Calculations on AgAlGeSSe3 (P1, triclinic) with r²SCAN yield a crystallographic density Dx of 4.588 g/cm³, an avg. NN distance rNN of 2.349 Å, an a-axis length of 5.756 Å, a b lattice parameter of 5.849 Å, a lattice parameter c of 6.518 Å and a mean bond length at the Se site for 3-fold coordination of 2.481 Å. Calculations on strontium tungsten oxide (P2/c, monoclinic) with GGA-PBEsol yield a computed band-gap energy of 3.24 eV. With r²SCAN, we obtain for AsNb4P3 (C2, monoclinic) ((001)-plane biaxial strain: +1.5%, cell clamped out of plane) a D(E) averaged from about 0.2 eV below to about 0.2 eV above EF of 0.120 states/eV per atom, a strain-induced change in total energy of 10.28 meV atom⁻¹ and an avg. in-plane stress (+ = tension) of 6.428 GPa. Calculations on BiHgKSr (F-43m, cubic) with r²SCAN yield an atomic volume of 34.4 Å³ per atom.